Simulation summary

According to r2SCAN meta-GGA, tetragonal rubidium lanthanum tantalate (RbLaTa2O7) [P4/mmm] has a La NQCC (absolute value) of 18.9 MHz, a highest La NQR frequency of 4.04 MHz, an EFG tensor eigenvalue V_zz for Ta of -9.72 ×10²¹ V/m², a Ta quadrupolar asymmetry parameter η_Q of 0.00, a Ta NQCC (absolute value) of 745 MHz and a highest Ta NQR frequency of 160 MHz.